| Formula | Symmetry | System | measured | Method | Remark | Result |
|---|---|---|---|---|---|---|
| lithium iron(III) oxide | I41/amd | moments aligned ↑↑↓↓ | LiFeO2 (tetragonal, I41/amd): ordered moment = 4.5 μB (for Fe, 77 K) | DFT-LDA | - | average DOS within approximately ±0.4 eV of the Fermi level 0.718 states/eV per atom; largest atomic spin magnetic moment 2.325 Bohr magnetons; energy relative to the FM-initialized state 24.75 meV per Fe atom |
| Ti2W10Al3Cu | Fmm2 | +3% biaxial strain in the (001) plane | - | HISS | - | average DOS within approximately ±0.4 eV of the Fermi level 0.550 states/eV per atom |
| Ru2VO6 | Cmmm | - | - | DFT (PBEsol) | - | average DOS within approximately ±0.4 eV of the Fermi level 0.549 states/eV per atom; G_H 102.2 GPa; isotropic Young's modulus in the Voigt–Reuss–Hill (VRH) scheme 272.9 GPa; energy relative to the P42/mnm ordering 1.376 meV/atom; Poisson's ratio (Voigt–Reuss–Hill average) 0.335; longitudinal sound speed in the polycrystalline material 8.008 km/s |
| Ag3GeS4 | Pmn21 | -2% [001] uniaxial strain | - | r2SCAN-L | - | average DOS within approximately ±0.4 eV of the Fermi level 0.641 states/eV per atom |
| Fe14AlSn | Cmmm | +2% (010) biaxial strain | - | r2SCAN meta-GGA | - | average DOS within approximately ±0.4 eV of the Fermi level 0.660 states/eV per atom; spin polarization P close to the Fermi level -49.91 %; largest atomic spin magnetic moment 2.930 Bohr magnetons; strain energy 8.334 meV/atom; avg. in-plane stress (+ = tension) 5.311 GPa |
| ScZr3Co8 | R3m | - | - | HSE06 hybrid DFT | doubtful: a missing or small moment may come from starting with too little spin, or none | average DOS within approximately ±0.4 eV of the Fermi level 0.792 states/eV per atom |
| Ag12CuIn3 | P4/mmm | -2.4% [110] uniaxial strain | - | r2SCAN meta-GGA | - | average DOS within approximately ±0.4 eV of the Fermi level 0.300 states/eV per atom; tension-positive uniaxial stress -2.938 GPa |
| Y3NiLiCuAl3 | P-62c | +0.8% (0001) biaxial strain | - | AM05 | - | average DOS within approximately ±0.4 eV of the Fermi level 0.801 states/eV per atom |
| Nb4IrRhAl6 | P-3m1 | - | - | r2SCAN meta-GGA | - | average DOS within approximately ±0.4 eV of the Fermi level 0.529 states/eV per atom |
| AlGa5N5As | P3m1 | - | - | rev-vdW-DF2 | - | average DOS within approximately ±0.4 eV of the Fermi level 0.133 states/eV per atom |
| ZrNbCAs | P3m1 | - | - | r2SCAN-L | - | average DOS within approximately ±0.4 eV of the Fermi level 0.324 states/eV per atom |
| Mg3HfRh8 | P3m1 | - | - | MS-B86bl | - | average DOS within approximately ±0.4 eV of the Fermi level 0.691 states/eV per atom |
| Zr2OsCo | R-3m | +3% (110) biaxial strain | - | HSE06 hybrid DFT | not the ground state | average DOS within approximately ±0.4 eV of the Fermi level 0.416 states/eV per atom; largest atomic spin magnetic moment 1.907 Bohr magnetons; strain energy 26.82 meV/atom; avg. in-plane stress (+ = tension) 7.808 GPa |
| RhIn3 | Pnma | - | - | optB88-vdW | - | average DOS within approximately ±0.4 eV of the Fermi level 0.433 states/eV per atom |
| NbVO4 | Pmc21 | - | - | DFT-LDA | - | average DOS within approximately ±0.4 eV of the Fermi level 0.610 states/eV per atom; spin polarization P close to the Fermi level 65.38 %; largest atomic spin magnetic moment 1.540 Bohr magnetons |
| Mg3Y2Lu2Co2 | Pm | - | - | DFT (PBEsol) | - | average DOS within approximately ±0.4 eV of the Fermi level 0.897 states/eV per atom; energy relative to the P2/m ordering -5.611 meV/atom |